Computed values

ωB97M-V/SMD//B3LYP-D4 predicts that the intermediate in the aqueous cleavage of the Si-Ge bond of Si(OH)-Ge at a corner of a ten-atom cage cut from silicon and capped with H, as on a (111) face, with Si elsewhere (a cluster model of SiGe) by OH⁻ (3 further explicit waters, etchant at 1 mol/L, direct path with no adduct; at this point: with the bond broken and a new group on the center) has a Si-Ge Wiberg bond order (bond to the leaving group) of 0.12, an intrinsic atomic orbital charge on the central Si of 1.05 e and an intrinsic atomic orbital charge on the leaving Ge of -0.40 e.
ωB97M-V/SMD//B3LYP-D4 predicts that the first transition state in the aqueous oxidation of the Si-Ge bond of Si(OH)3-GeH3 (a cluster model of SiGe) by H2O2 with F⁻ (3 further explicit waters, etchant at 1 mol/L, its parts already together, multistep oxidation; at this point: Si-F forms) has a Si-Ge Wiberg bond order (bond to the leaving group) of 0.88, an intrinsic atomic orbital charge on the central Si of 1.56 e, an intrinsic atomic orbital charge on the leaving Ge of 0.14 e and a Si-F Wiberg bond order (forming bond) of 0.19.
ωB97M-V/SMD//B3LYP-D4 gives the first intermediate in the aqueous oxidation of the Si-Ge bond of Si(OH)3-Ge(GeH3)3 (a cluster model of SiGe) by peracetic acid (3 further explicit waters, etchant at 1 mol/L, multistep oxidation; at this point: adduct) a Si-Ge Wiberg bond order (bond to the leaving group) of 0.75, an intrinsic atomic orbital charge on the central Si of 1.61 e and an intrinsic atomic orbital charge on the leaving Ge of -0.23 e.
ωB97M-V/SMD//B3LYP-D4 gives the first intermediate in the aqueous cleavage of the Si-Ge bond of Si(GeH3)(OH)2-GeH3 (a cluster model of SiGe) by F⁻ (2 further explicit waters, etchant at 1 mol/L, associative path; at this point: adduct) a Si-Ge Wiberg bond order (bond to the leaving group) of 0.84, an intrinsic atomic orbital charge on the central Si of 1.32 e, an intrinsic atomic orbital charge on the leaving Ge of 0.11 e and a Si-F Wiberg bond order (new bond) of 0.43.